Computed values

Q: What does PBE0-D3(BJ)//ωB97X-D3(BJ) give for the gas-phase dissociation iPr-amd → CH3CNCH(CH3)2 + NiPr (parent molecule: the neutral radical of the N,N'-diisopropylacetamidinato ligand) (remark: not checked against measurements)?
A: The 0 K bond dissociation energy is 3.47 eV.

Q: What does B2GP-PLYP-D3(BJ)//ωB97X-D3(BJ) give for the gas-phase dissociation SnMeBr3 → SnBr3 + CH3 (remark: not checked against measurements)?
A: The 0 K bond dissociation energy is 2.71 eV.

Q: What does B2GP-PLYP-D3(BJ)//ωB97X-D3(BJ) give for the gas-phase dissociation GeCl2(NMe2) → GeCl(NMe2) + Cl (remark: not checked against measurements)?
A: The 0 K bond dissociation energy is 1.94 eV.

Q: What does B2GP-PLYP-D3(BJ)//ωB97X-D3(BJ) give for the gas-phase dissociation GeH(NH2)3 → GeH(NH2)2 + NH2 (remark: not checked against measurements)?
A: The 0 K bond dissociation energy is 3.71 eV.

Task: estimate the B2GP-PLYP-D3(BJ)//ωB97X-D3(BJ) result for the gas-phase bond fission of CrO₂F₂ yielding CrOF₂ + O (remark: not checked against measurements; the double hybrid and the other functionals disagree; spin-contaminated).
Answer: 0 K bond dissociation energy 6.05 eV

Q: What does B2GP-PLYP-D3(BJ)//ωB97X-D3(BJ) give for the gas-phase bond fission of MoOI₂ yielding MoOI + I (remark: not checked against measurements)?
A: The 0 K bond dissociation energy is 3.30 eV.

Q: What does B2GP-PLYP-D3(BJ)//ωB97X-D3(BJ) give for the gas-phase dissociation Mo(EtCp) → Mo + EtCp (remark: not checked against measurements)?
A: The 0 K bond dissociation energy is 2.41 eV.

Task: estimate the B2GP-PLYP-D3(BJ)//ωB97X-D3(BJ) result for the gas-phase dissociation nPr → C2H5 + CH2 (parent molecule: propyl radical) (remark: not checked against measurements).
Answer: 0 K bond dissociation energy 4.12 eV